MeNCH2 adsorbed on α-cristobalite SiO2(101) with 4.9 single silanols per nm², coverage 0.61 per nm², intact | HSE06-D3//r2SCAN+rVV10 (remark: the same calculation in r2SCAN+rVV10 missed its lab check) | adsorption energy (negative if bound) -0.81 eV